First-principles data

ωB97M-V//ωB97X-D3(BJ) gives the reactant complex of the gas-phase ligand exchange Ga(C2H5)(CH3)2 + Zn(C2H5)2 → Ga(C2H5)2(CH3) + Zn(C2H5)(CH3) (singlet) (remark: not checked against measurements) an enthalpy at 298 K relative to the separated reactants of -29.9 kJ/mol.
harmonic transition-state theory on RPBE//rev-vdW-DF2 predicts that the reaction Co(tmeda)Cl2* → Co(CH3N(CH2)CH2CH2N(CH3)CH3)Cl2* + H* on Si-terminated CoSi2(111) precovered with 6.1 Co per nm² (1.49 nm² cell, tmeda: tetramethylethylenediamine) (remark: an adsorbed state may be short-lived; the barrier may be too high, as the path starts above the reactants' lowest state; may be too fast, as any rise to the separated fragments isn't counted) has a log10 of the forward rate constant in s⁻¹ (200 °C) of -2.7, a log10 of the forward rate constant in s⁻¹ (300 °C) of -0.3 and a log10 of the forward rate constant in s⁻¹ (400 °C) of 1.5.
DD-PBE0 on HSE06 geometries gives C at the O position paired with Ga at the Zr position in monoclinic zirconia (charge +2, spin 1/2, on the O site with 3 Zr at a mean 2.09 Å, about C1 symmetry, nucleus: O with 1 C at 1.34 Å and 2 Zr at 2.18 to 2.22 Å, 1.34 Å from the atom with the most spin) an isotropic ¹⁷O hyperfine coupling a of -6.34 MHz, an axial ¹⁷O hyperfine coupling b (A∥ = a + 2b) of -14.1 MHz, a quadrupole coupling eQVzz/h of ¹⁷O of -6.91 MHz and a net spin on the atom (in its Voronoi cell) of 0.086 electrons.
r²SCAN+rVV10 gives the reaction GeH4(g) + Cl* → GeH3* + HCl(g) (exchange with a surface group; the two bonds swap partners) at a surface Ge atom on Ge(001)-2x1:Cl (2.56 nm² cell) (remark: not checked against measurements) an adsorption energy before reaction (negative if bound) of -0.12 eV, a reaction energy (from the separated reactants to the separated products) of 0.02 eV, a reaction energy (from the separated reactants to the adsorbed products, before desorption) of -0.11 eV and a desorption energy of the gaseous product of 0.13 eV.
DLPNO-CCSD(T)/CBS//B3LYP-D4 plus ωB97M-V/SMD solvation gives the aqueous cleavage of the Si-P bond of SiH2(OH)-PH2 (a cluster model of phosphorus-doped silicon) by HF with H3O⁺ (3 further explicit waters, etchant at 1 mol/L, its parts already together, associative path) (remark: this method missed its lab check; the change with temperature is unreliable) a log10 of the Eyring rate per bond in s⁻¹ (80 °C, 1 mol/L of preassociated etchant) of 2.5.
LAK on r²SCAN geometries gives a Ga atom (neighbours O at 1.81, 1.84, 1.90 and 1.91 Å; nearest metal Ga at 2.80 Å; 4.74 Å from the defect) at an O vacancy with one H 4.1 Å away (charge 0; as H on metal; the missing O was bonded to 1 In and 2 Ga; the metals nearest to the vacant site are In at 1.7 Å, Ga at 2.3 Å, Zn at 2.3 Å, Zn at 3.8 Å and Ga at 3.8 Å) in a-InGaZnO$_{4}$ at a low density of 4.75 g/cm³ (remark: a learned potential made the glass; this form is never the stable one in HSE06) a net s spin on the atom (in its PAW sphere) of 0.005 electrons, a net p spin on the atom (in its PAW sphere) of 0.005 electrons and a net d spin on the atom (in its PAW sphere) of 0.001 electrons.
rev-vdW-DF2 gives Zr in place of one Si atom 2.5 Å below the Si-terminated tetragonal WSi2(112) surface (remark: metastable, as a structure with a displaced host atom lies lower) a height of Zr above the clean surface's top atoms of -2.43 Å, a displacement of Zr from the lattice site of 0.19 Å, a distance from Zr to the nearest Si of 2.65 Å, a distance from Zr to the nearest W of 2.71 Å, a Bader charge of Zr of 1.24 e and a largest displacement of a host atom of 0.61 Å.
BEEF-vdW on rev-vdW-DF2 geometries gives an ordered monolayer of the carboxylic acid C7H5F9O2 (R-COOH → RCOO* + ½ H2, R = 1H,1H,2H,2H-perfluorohexyl) on clean Al(111) (2.9 molecules per nm², 1 per cell) (remark: not checked against measurements) a work function of the uncoated surface of 4.26 eV.
RPBE//rev-vdW-DF2 gives CH3 adsorbed on Mo(110) precovered with 1.1 PhMe per nm² (1.75 nm² cell) (remark: the same calculation in rev-vdW-DF2 missed its lab check on clean surfaces; the clean surface's cell may differ in width) a change in adsorption energy from the clean surface (positive if weaker) of 0.05 eV.
TASK predicts that an N dangling bond (backed by two Si) with Se in place of the N near the interface of Si$_{3}$N$_{4}$ on the polar faces of Al$_{0.25}$Ga$_{0.75}$N (1.8 Å into the amorphous Si3N4 from interface 2, the N face, (000-1), of Al0.25Ga0.75N against Si3N4) (remark: one site in one model; the glass itself may hold the carrier; the same calculation in HSE06 missed its lab check) has a transition level above valence band of Al0.25Ga0.75N (+1/0) of 0.86 eV.
rev-vdW-DF2 gives the reaction Ir(hfac)(CO)2* + O* → Ir(CF3C(O)CC(CF3)O)(CO)2* + OH* on Ir(100) (hfac: hexafluoroacetylacetonate) (remark: this method missed its lab check) an activation barrier from the separately adsorbed reactants of 1.10 eV.
PBEsol on HSE06 geometries predicts that Mo on Al's site in wurtzite AlN (P63mc) (charge +1, spin 1, about C3v symmetry, nucleus: N with 4 Al at 1.87 to 1.90 Å, 4.27 Å from the atom with the most spin, mean of 6 alike) has an isotropic ¹⁴N hyperfine coupling a of 0.47 MHz, an axial ¹⁴N hyperfine coupling b (A∥ = a + 2b) of 0.11 MHz, a quadrupole coupling eQVzz/h of ¹⁴N of -0.06 MHz and a net spin on the atom (in its Voronoi cell) of 0.002 electrons.
r²SCAN with half a core hole gives an O atom (of a hydroxyl; neighbours Zn at 2.05 Å (which has 4 O), In at 2.21 Å (6 O), Zn at 2.30 Å (5 O); H at 0.996 Å; 1.0 Å from the defect) at interstitial H (charge +1; as a hydroxyl; nearest metals Zn at 2.4 Å, In at 2.7 Å, In at 2.7 Å, Zn at 2.8 Å and In at 2.9 Å) in amorphous oxide of In and Zn in the atomic ratio 2:1 (remark: such values missed their lab check; a learned potential made the glass; includes a lasting rearrangement of the glass) a shift of the onset of the O K-edge absorption (relative to the same atom without the defect) of 1.75 eV and a shift of the centroid of the O K-edge absorption (relative to the same atom without the defect) of 1.19 eV.
PBE0-D3(BJ)//ωB97X-D3(BJ) predicts that gas-phase DEA of the acetamidinate compound TiCl$_{3}$(Me-amd) to neutral TiCl$_{3}$ plus the free N,N'-dimethylacetamidinate anion (Me-amd: N,N'-dimethylacetamidinato) (remark: not checked against measurements) has a thermochemical threshold energy at 0 K of 1.89 eV.
PBEsol on HSE06 geometries gives an O vacancy (charge 0; 0.1 Å into the amorphous SiO2 from the Si/SiO2 interface at the channel's upper face; nearest its centre are Si at 1.3 Å, Si at 1.3 Å and O at 2.2 Å) in a stack of ZrO$_{2}$/SiO$_{2}$ on a (001)-oriented silicon substrate (remark: atoms' shifts narrowly missed their lab check; one small model of the interface) an initial-state Si 2p binding-energy shift caused by the defect (mean over 2 atoms 1.3 Å from the defect's centre) of -0.17 eV, an initial-state O 1s binding-energy shift caused by the defect (one atom 2.2 Å from the defect's centre) of 0.12 eV, an initial-state O 1s binding-energy shift caused by the defect (one atom 2.3 Å from the defect's centre) of 0.11 eV, an initial-state Si 2p binding-energy shift caused by the defect (mean over 2 atoms 3.1 Å from the defect's centre) of 0.08 eV, an initial-state Si 2p binding-energy shift caused by the defect (mean over 2 atoms 3.2 Å from the defect's centre) of 0.11 eV and an initial-state Si 2p binding-energy shift caused by the defect (one atom 3.5 Å from the defect's centre) of 0.04 eV.
r²SCAN+rVV10 gives initially clean Rh(100) after adsorption of 10.5 N atoms per nm² (1.15 nm² cell) (remark: a rebuilt layer, which a real surface needn't reach; its electronic state is in doubt; r2SCAN+rVV10's magnetism here may be an artefact) a mean Bader charge before the modification (surface Rh bonded to 2 N of the added atoms) of -0.04 e, a mean Bader charge after the modification (surface Rh bonded to 2 N of the added atoms) of 0.44 e, a mean length of the intact back bonds to Rh before the modification (surface Rh bonded to 2 N of the added atoms) of 2.653 Å and a mean length of the intact back bonds to Rh after the modification (surface Rh bonded to 2 N of the added atoms) of 2.815 Å.